Calculated properties

Calculations on orthorhombic intermetallic RuCu3Al4 in #65 with MACE-MPA-0 (machine-learned potential) yield a polycrystalline shear modulus in the Voigt-Reuss-Hill approximation of 61.57 GPa, an E_VRH of 162.4 GPa, a Poisson's ratio ν_H in the Hill approximation of 0.319, a polycrystalline longitudinal elastic wave velocity v_l of 6.066 km s⁻¹, a transverse elastic wave velocity in the polycrystal of 3.130 km s⁻¹ and a Θ_D (elastic) of 441.5 K.
With optB88-vdW, we obtain for tetragonal CsNa2AsO4 in #121 a volume of 17.1 Å^3/atom.
Calculations on Sr2Ca2Sb2S in I4/mmm with MS1 yield a m_h* (harmonic average over directions) of 0.401 m₀.
Calculations on C8H5NiS5 in P21 with DFT (PBEsol) yield a largest local spin magnetic moment μ_spin of 0.370 μB.
Calculations on Mg3CdZn2Te6 in Cm with PET-MAD-S 1.6 (machine-learned potential) yield a volume of 32.1 Å^3/atom.
Calculations on cubic intermetallic LiErNiSn in #216 with PET-OMat-S (machine-learned potential) yield a bulk modulus B_0 of 84 GPa.
Calculations on rhombohedral C3H12BN in #160 (at 3 GPa) with HSE06+D3 yield a volume of 6.5 Å^3/atom.
Calculations on trigonal molybdenum chromium niobium nitride Mo2CrNbN4 in #164 with DFT (PBEsol) yield a bulk modulus B_0 of 363 GPa.
Calculations on orthorhombic intermetallic Ca2RuCoSn4 in #38 with hybrid DFT (HSE06) yield a calculated electronic band gap of 0.00 eV.
Calculations on MgScRhPt in P42/mmc with hybrid DFT (HSE06) yield a calculated electronic band gap of 0.00 eV.
Calculations on α-CF4 in #15 (+1% equibiaxial strain in (001)) with GW (G₀W₀@r2SCAN) yield a calculated electronic band gap of 14.61 eV.
Calculations on scheelite LuNbO4 with PET-OMat-S (machine-learned potential) yield a lowest zone-center optical phonon frequency (negative if imaginary) of 102.2 cm-1.
Calculations on InSb in Pmna (-3% uniaxial strain along [001]) with v2-sregTM yield a calculated electronic band gap of 0.00 eV. Experimentally, unstrained InSb (cubic, F-43m) has a band gap of 0.18 eV (300 K).
With PET-OMAD-S (machine-learned potential), we obtain for monoclinic ordered Zr0.5Ti0.5WC2 in #12 (+1.6% equibiaxial strain in (001)) a volume of 10.9 Å^3/atom.
Calculations on h-BN in #194 (under uniaxial strain of -2.4% in the [1-100] direction) with r2SCAN+rVV10 yield an avg. transverse strain ε_T of 0.164 %.
Calculations on Hf2FeCu3Al2 in P3m1 with HISS yield a calculated electronic band gap of 0.00 eV.